r²SCAN+U gives BaVO3 (P1, triclinic) a cell volume per atom of 13 Å3/atom.
r²SCAN+rVV10 predicts that Cd5Te4S (R3m) has a ρ of 5.63 g/cc, an energy above the convex hull of competing phases of 31 meV per atom and a cohesive energy per atom of 2.51 eV/atom.
PBEsol gives Nb5Se8 (C2/m) a cell volume per atom of 20 Å3/atom.
r²SCAN gives Sc3TiO6 (P21/m, monoclinic) a largest atom-resolved magnetic moment of 0.61 μB, a magnetization of 0.00 T and a ferromagnetic stabilization energy relative to the lowest competing magnetic order of -88 meV per magnetic atom.
r²SCAN predicts that a neutral C vacancy defect (VC) in ZrTa3C4 (Pm-3m, cubic) has a ΔM_tot per vacancy of 0.00 μB.
r²SCAN gives Y4AgS2 (I4/mmm, tetragonal) a ρ of 5.13 g/cc, an energy above the convex hull of competing phases of 66 meV per atom, a cohesive energy per atom of 4.96 eV/atom and a total DOS at the Fermi energy of 0.57 per eV per atom.
r²SCAN predicts that Y3Au2 (P4/mbm, tetragonal) has a ρ of 8.68 g/cc and a cohesive energy per atom of 4.60 eV/atom.
r²SCAN gives Na3SiO3(NH2) (P-1, triclinic) a calculated E_gap of 4.4 eV.
r²SCAN predicts that AuCu3-type USn3 has a largest atom-resolved magnetic moment of 2.49 μB, a magnetization of 0.00 T, a magnitude of the spin polarisation of the Fermi-level density of states of 0.00 % and a ferromagnetic stabilization energy relative to the lowest competing magnetic order of -109 meV per magnetic atom.
r²SCAN gives VGe(100) surface (P213, cubic) a work function Φ of 4.2 eV.
PBE0 predicts that FeAl31O48 (R3, rhombohedral) has a ΔEf of -3.1 eV/atom.
r²SCAN+U+rVV10 gives the (131) surface of La4NiO8 (Cmmm) (no spin) (remark: may be polar) a γ_surf of 1.4 J m-2.